Calculations on a two-atom system of uncharged Al and Si in free space (lowest-energy electronic solution found) with scalar-relativistic r2SCAN yield a relative energy E_rel of the second-lowest vs. the lowest electronic configuration found at 1.4 Å of 0.49 eV, a relative energy E_rel of the second-lowest vs. the lowest electronic configuration found at 1.5 Å of 0.91 eV, a relative energy E_rel of the second-lowest vs. the lowest electronic configuration found at 1.8 Å of 0.27 eV, a relative energy E_rel of the second-lowest vs. the lowest electronic configuration found at 2 Å of 0.34 eV and a relative energy E_rel of the second-lowest vs. the lowest electronic configuration found at 2.2 Å of 0.78 eV.
With scalar-relativistic r2SCAN, we obtain for an isolated pair of neutral Cu and Re atoms (lowest electronic state found) a relative energy E_rel of the second-lowest vs. the lowest electronic configuration found at 0.35 Å of 0.63 eV, a relative energy E_rel of the second-lowest vs. the lowest electronic configuration found at 0.5 Å of 0.28 eV, a relative energy E_rel of the second-lowest vs. the lowest electronic configuration found at 0.6 Å of 0.28 eV, a relative energy E_rel of the second-lowest vs. the lowest electronic configuration found at 0.9 Å of 0.88 eV, a relative energy E_rel of the second-lowest vs. the lowest electronic configuration found at 1 Å of 0.63 eV and a relative energy E_rel of the second-lowest vs. the lowest electronic configuration found at 1.1 Å of 0.31 eV.
With scalar-relativistic r2SCAN, we obtain for an isolated pair of neutral Nb and Te atoms (lowest electronic state found) a relative energy E_rel of the second-lowest vs. the lowest electronic configuration found at 0.45 Å of 0.73 eV, a relative energy E_rel of the second-lowest vs. the lowest electronic configuration found at 0.6 Å of 0.10 eV, a relative energy E_rel of the second-lowest vs. the lowest electronic configuration found at 1.1 Å of 0.89 eV, a relative energy E_rel of the second-lowest vs. the lowest electronic configuration found at 1.2 Å of 0.85 eV, a relative energy E_rel of the second-lowest vs. the lowest electronic configuration found at 1.3 Å of 0.02 eV and a relative energy E_rel of the second-lowest vs. the lowest electronic configuration found at 1.4 Å of 0.04 eV.
Calculations on an isolated pair of neutral Kr and Ba atoms (lowest electronic state found) with scalar-relativistic r2SCAN yield a relative energy E_rel of the second-lowest vs. the lowest electronic configuration found at 3 Å of 0.43 eV, a relative energy E_rel of the second-lowest vs. the lowest electronic configuration found at 3.25 Å of 0.43 eV, a relative energy E_rel of the second-lowest vs. the lowest electronic configuration found at 3.5 Å of 0.44 eV, a relative energy E_rel of the second-lowest vs. the lowest electronic configuration found at 3.75 Å of 0.44 eV and a relative energy E_rel of the second-lowest vs. the lowest electronic configuration found at 4 Å of 0.45 eV.
Calculations on a two-atom system of uncharged Ni and Pb in free space (lowest-energy electronic solution found) with scalar-relativistic r2SCAN yield a relative energy E_rel of the second-lowest vs. the lowest electronic configuration found at 1.6 Å of 0.25 eV, a relative energy E_rel of the second-lowest vs. the lowest electronic configuration found at 1.8 Å of 0.75 eV, a relative energy E_rel of the second-lowest vs. the lowest electronic configuration found at 2 Å of 0.60 eV and a relative energy E_rel of the second-lowest vs. the lowest electronic configuration found at 2.2 Å of 0.33 eV.
Calculations on a two-atom system of uncharged Ga and Ru in free space (lowest-energy electronic solution found) with scalar-relativistic r2SCAN yield a relative energy E_rel of the second-lowest vs. the lowest electronic configuration found at 2.2 Å of 0.09 eV.
Calculations on a two-atom system of uncharged Si and Ru in free space (lowest-energy electronic solution found) with scalar-relativistic r2SCAN yield a relative energy E_rel of the second-lowest vs. the lowest electronic configuration found at 0.3 Å of 0.84 eV, a relative energy E_rel of the second-lowest vs. the lowest electronic configuration found at 0.35 Å of 0.52 eV, a relative energy E_rel of the second-lowest vs. the lowest electronic configuration found at 0.4 Å of 0.05 eV, a relative energy E_rel of the second-lowest vs. the lowest electronic configuration found at 0.45 Å of 0.18 eV, a relative energy E_rel of the second-lowest vs. the lowest electronic configuration found at 0.5 Å of 0.16 eV and a relative energy E_rel of the second-lowest vs. the lowest electronic configuration found at 0.6 Å of 0.45 eV.
With scalar-relativistic r2SCAN, we obtain for a two-atom system of uncharged Pd and Hf in free space (lowest-energy electronic solution found) a relative energy E_rel of the second-lowest vs. the lowest electronic configuration found at 0.9 Å of 0.63 eV, a relative energy E_rel of the second-lowest vs. the lowest electronic configuration found at 1 Å of 0.71 eV, a relative energy E_rel of the second-lowest vs. the lowest electronic configuration found at 1.1 Å of 0.44 eV, a relative energy E_rel of the second-lowest vs. the lowest electronic configuration found at 1.2 Å of 0.17 eV, a relative energy E_rel of the second-lowest vs. the lowest electronic configuration found at 1.3 Å of 0.08 eV and a relative energy E_rel of the second-lowest vs. the lowest electronic configuration found at 1.4 Å of 0.12 eV.
Calculations on a two-atom system of uncharged O and Sb in free space (lowest-energy electronic solution found) with scalar-relativistic r2SCAN yield a relative energy E_rel of the second-lowest vs. the lowest electronic configuration found at 0.4 Å of 0.04 eV, a relative energy E_rel of the second-lowest vs. the lowest electronic configuration found at 0.6 Å of 0.13 eV, a relative energy E_rel of the second-lowest vs. the lowest electronic configuration found at 0.7 Å of 0.74 eV, a relative energy E_rel of the second-lowest vs. the lowest electronic configuration found at 0.8 Å of 0.66 eV, a relative energy E_rel of the second-lowest vs. the lowest electronic configuration found at 0.9 Å of 0.88 eV and a relative energy E_rel of the second-lowest vs. the lowest electronic configuration found at 1 Å of 0.20 eV.
Calculations on a two-atom system of uncharged B and Al in free space (lowest-energy electronic solution found) with scalar-relativistic r2SCAN yield a relative energy E_rel of the second-lowest vs. the lowest electronic configuration found at 0.7 Å of 0.28 eV, a relative energy E_rel of the second-lowest vs. the lowest electronic configuration found at 0.8 Å of 0.07 eV, a relative energy E_rel of the second-lowest vs. the lowest electronic configuration found at 0.9 Å of 0.17 eV, a relative energy E_rel of the second-lowest vs. the lowest electronic configuration found at 1 Å of 0.50 eV, a relative energy E_rel of the second-lowest vs. the lowest electronic configuration found at 1.1 Å of 0.96 eV and a relative energy E_rel of the second-lowest vs. the lowest electronic configuration found at 1.2 Å of 0.49 eV.
With scalar-relativistic r2SCAN, we obtain for an isolated pair of neutral K and Cr atoms (lowest electronic state found) a relative energy E_rel of the second-lowest vs. the lowest electronic configuration found at 0.7 Å of 0.09 eV, a relative energy E_rel of the second-lowest vs. the lowest electronic configuration found at 0.8 Å of 0.99 eV, a relative energy E_rel of the second-lowest vs. the lowest electronic configuration found at 0.9 Å of 0.17 eV, a relative energy E_rel of the second-lowest vs. the lowest electronic configuration found at 1 Å of 0.56 eV, a relative energy E_rel of the second-lowest vs. the lowest electronic configuration found at 1.1 Å of 0.11 eV and a relative energy E_rel of the second-lowest vs. the lowest electronic configuration found at 1.2 Å of 0.17 eV.
With scalar-relativistic r2SCAN, we obtain for a two-atom system of uncharged O and Co in free space (lowest-energy electronic solution found) a relative energy E_rel of the second-lowest vs. the lowest electronic configuration found at 1.1 Å of 0.80 eV, a relative energy E_rel of the second-lowest vs. the lowest electronic configuration found at 1.2 Å of 0.75 eV, a relative energy E_rel of the second-lowest vs. the lowest electronic configuration found at 1.3 Å of 0.24 eV and a relative energy E_rel of the second-lowest vs. the lowest electronic configuration found at 1.4 Å of 0.02 eV.
With scalar-relativistic r2SCAN, we obtain for a two-atom system of uncharged K and Re in free space (lowest-energy electronic solution found) a relative energy E_rel of the second-lowest vs. the lowest electronic configuration found at 2 Å of 0.12 eV, a relative energy E_rel of the second-lowest vs. the lowest electronic configuration found at 2.2 Å of 0.42 eV, a relative energy E_rel of the second-lowest vs. the lowest electronic configuration found at 2.4 Å of 0.46 eV, a relative energy E_rel of the second-lowest vs. the lowest electronic configuration found at 2.6 Å of 0.31 eV and a relative energy E_rel of the second-lowest vs. the lowest electronic configuration found at 2.8 Å of 0.23 eV.
With scalar-relativistic r2SCAN, we obtain for a two-atom system of uncharged He and Se in free space (lowest-energy electronic solution found) a relative energy E_rel of the second-lowest vs. the lowest electronic configuration found at 2.8 Å of 0.09 eV.
With scalar-relativistic r2SCAN, we obtain for a two-atom system of uncharged Al and Cu in free space (lowest-energy electronic solution found) a relative energy E_rel of the second-lowest vs. the lowest electronic configuration found at 1.1 Å of 0.34 eV, a relative energy E_rel of the second-lowest vs. the lowest electronic configuration found at 1.2 Å of 0.64 eV, a relative energy E_rel of the second-lowest vs. the lowest electronic configuration found at 1.3 Å of 0.35 eV, a relative energy E_rel of the second-lowest vs. the lowest electronic configuration found at 1.4 Å of 0.11 eV, a relative energy E_rel of the second-lowest vs. the lowest electronic configuration found at 1.5 Å of 0.10 eV and a relative energy E_rel of the second-lowest vs. the lowest electronic configuration found at 1.6 Å of 0.29 eV.
With scalar-relativistic r2SCAN, we obtain for a two-atom system of uncharged Hf and Pb in free space (lowest-energy electronic solution found) a relative energy E_rel of the second-lowest vs. the lowest electronic configuration found at 1.1 Å of 0.23 eV, a relative energy E_rel of the second-lowest vs. the lowest electronic configuration found at 1.2 Å of 0.12 eV, a relative energy E_rel of the second-lowest vs. the lowest electronic configuration found at 1.3 Å of 0.01 eV, a relative energy E_rel of the second-lowest vs. the lowest electronic configuration found at 1.4 Å of 0.21 eV, a relative energy E_rel of the second-lowest vs. the lowest electronic configuration found at 1.5 Å of 0.07 eV and a relative energy E_rel of the second-lowest vs. the lowest electronic configuration found at 1.6 Å of 0.11 eV.